Calculated properties

AtCl$_{3}$ in #36 was studied in r²SCAN+rVV10, where its high-frequency edge of the phonon DOS equals 334 1/cm, its ω$_{LO}$,max at Γ equals 334 1/cm, its first moment of the normalized phonon density of states equals 134 1/cm, its Debye temperature from the mean lattice vibrational frequency equals 258 K, its widest phononic band gap equals 38 1/cm and its ZPVE equals 25.0 meV per atom.
Within DFT-r2SCAN, CuMnCrS4 in Imma (remark: may be too low, without LO-TO splitting) is found to have a high-frequency edge of the phonon DOS of 396 1/cm.
HfNi$_{4}$P$_{2}$ in #136 was studied in DFT-r2SCAN, where its high-frequency edge of the phonon DOS equals 418 1/cm, its first moment of the normalized phonon density of states equals 226 1/cm, its Debye temperature from the mean lattice vibrational frequency equals 433 K, its widest phononic band gap equals 39 1/cm, its ZPVE equals 42.0 meV per atom and its isochoric specific heat capacity (298 K) equals 0.328 J g⁻¹ K⁻¹.
NbPt in #51 was studied in DFT-r2SCAN, where its high-frequency edge of the phonon DOS equals 261 1/cm, its first moment of the normalized phonon density of states equals 147 1/cm, its Debye temperature from the mean lattice vibrational frequency equals 283 K, its widest phononic band gap equals 0 1/cm, its ZPVE equals 27.4 meV per atom and its isochoric specific heat capacity (298 K) equals 0.166 J g⁻¹ K⁻¹.
Within r²SCAN+rVV10, AgCuHgGeSe4 in I-4 (remark: may be too low, without LO-TO splitting) is found to have a high-frequency edge of the phonon DOS of 272 1/cm.
Within DFT-r2SCAN, CaMg2TeO6 in R3 is found to have a high-frequency edge of the phonon DOS of 747 1/cm, an ω$_{LO}$,max at Γ of 747 1/cm, a first moment of the normalized phonon density of states of 388 1/cm, a Debye temperature from the mean lattice vibrational frequency of 745 K, a widest phononic band gap of 54 1/cm and a ZPVE of 72.2 meV per atom.
LaCu$_{3}$Fe$_{4}$O$_{12}$ in #204 was studied in r²SCAN+U, where its high-frequency edge of the phonon DOS equals 627 1/cm, its ω$_{LO}$,max at Γ equals 594 1/cm, its first moment of the normalized phonon density of states equals 359 1/cm, its Debye temperature from the mean lattice vibrational frequency equals 690 K, its widest phononic band gap equals 15 1/cm and its ZPVE equals 66.9 meV per atom.
SmSnF$_{7}$ in #14 was studied in DFT-r2SCAN, where its high-frequency edge of the phonon DOS equals 647 1/cm, its first moment of the normalized phonon density of states equals 271 1/cm, its Debye temperature from the mean lattice vibrational frequency equals 519 K, its widest phononic band gap equals 84 1/cm, its ZPVE equals 50.3 meV per atom and its isochoric specific heat capacity (298 K) equals 0.471 J g⁻¹ K⁻¹.